compound & space group & system & theory & result \\
\hline
pyrochlore Bi$_2$Ir$_2$O$_7$ & - & - & MS1 & formation enthalpy -0.94 eV per atom \\
monoclinic C$_{10}$H$_4$Br$_2$N$_4$S$_4$ & P2$_1$/c, #14 & P = 2 GPa & r2SCAN+rVV10 & CBM effective mass 1.55 mₑ \\